A Fe dopant on a C site (Fe_C) in Si2CN4 (Aea2, no. 41) was studied in DFT-HSE06 (remark: less sure for a partly filled d or f shell; the carriers may be the host's own; a charge may not be stable; the host's gap may be too narrow; this method missed its lab check), where its transition level above valence band (-1/-3) equals 4.43 eV and its transition level below conduction band (-1/-3) equals 1.35 eV. Interstitial Li (Li_i) in galena (PbS) (Fm-3m, no. 225) was studied in HSE06 + a hydrogenic model with r²SCAN's band mass (remark: a lower state may be missing; spin-orbit coupling matters here, and is left out; this method missed its lab check), where its transition level above valence band (+1/0) equals 0.80 eV and its transition level below conduction band (+1/0) equals 0.00 eV. Within DFT-r2SCAN, Ba on Hf's site next to W on Hf's site in monoclinic HfO2 (P21/c) (in its lowest form at each charge) (remark: its two charges lie on unlike sites or axes; not checked against measurements) is found to have a transition level above valence band (0/-1) of 2.82 eV, a pressure coefficient of the transition level's height above the valence band (0/-1) of 26 meV/GPa and a pressure coefficient of the transition level's depth below the conduction band (0/-1) of -21 meV/GPa. Within HISS, a substitutional Y dopant (Y_C) in C (Fd-3m, no. 227) (overall spin moment 1 μB when the defect charge is 0, 0 μB when it is -1) (remark: this method missed its lab check) is found to have a transition level above valence band (0/-1) of 2.68 eV and a transition level below conduction band (0/-1) of 3.34 eV. A Zr dopant on a Ga site (Zr_Ga) in zinc-blende GaP (charge-state-specific ground-state geometry) was studied in DD-r²SCAN (remark: not checked against measurements), where its transition level above valence band (+1/0) equals 1.32 eV, its pressure coefficient of the transition level's height above the valence band (+1/0) equals -5 meV/GPa and its pressure coefficient of the transition level's depth below the conduction band (+1/0) equals -13 meV/GPa. Within r²SCAN with HSE06 band edges, a Bi dopant on a Ti site (Bi_Ti) in rhombohedral BaTiO3 (R3m, no. 160) (remark: spin-orbit coupling matters here, and is left out; the host's gap is unsure; this method missed its lab check) is found to have a transition level above valence band (+1/-1) of 2.07 eV and a transition level below conduction band (+1/-1) of 1.89 eV. Within r²SCAN with HSE06 band edges, interstitial Pd (Pd_i) in Zn4SeS3 (P-43m, no. 215) (atomically ordered alloy) (remark: a lower state may be missing; less sure for a partly filled d or f shell; a charge may not be stable; the host's gap may be too narrow) is found to have a transition level above valence band (+2/+1) of 0.28 eV and a transition level below conduction band (+2/+1) of 2.75 eV. Within HISS, Re on Sn's site in rutile SnO2 (P42/mnm) (net spin 1 μB at charge +2 and 2 μB at charge +1) (remark: this method missed its lab check) is found to have a transition level above valence band (+2/+1) of 2.09 eV and a transition level below conduction band (+2/+1) of 1.96 eV. Within DFT-HSE06, a Ca dopant on a Mo site (Ca_Mo) in 3R-MoS2 (R3m, no. 160) (remark: a charge may not be stable) is found to have a transition level above valence band (-2/-3) of 1.28 eV and a transition level below conduction band (-2/-3) of 0.01 eV. An As dopant on an O site (As_O) in alpha-Al2O3 (R-3c, no. 167) was studied in r²SCAN with HSE06 band edges (remark: an unsure finite-size correction; the host's gap may be too narrow; this method missed its lab check), where its transition level above valence band (+5/+4) equals 2.28 eV, its transition level below conduction band (+5/+4) equals 5.83 eV, its transition level above valence band (+4/+3) equals 3.10 eV and its transition level below conduction band (+4/+3) equals 5.01 eV. Within rev-vdW-DF2, gold adatom on a single layer of TiS3 in vacuum, with no substrate (remark: depends on the cell's size; a carrier spreads over the cell; the same atoms are lower as another defect; such values missed their lab check) is found to have a transition level above valence band (+1/0) of 0.00 eV, a transition level below conduction band (+1/0) of 0.30 eV and a transition level relative to the vacuum level (+1/0) of -5.58 eV. A H dopant on an As site (H_As) in Al8SbAs7 (F-43m, no. 216) (ordered alloy, 24g, Al×4 at 2.47 Å on average) was studied in DD-RSH-CAM (remark: a charge may not be stable), where its transition level above valence band (0/-1) equals 1.61 eV, its transition level below conduction band (0/-1) equals 0.18 eV, its transition level above valence band (-1/-2) equals 1.70 eV and its transition level below conduction band (-1/-2) equals 0.08 eV.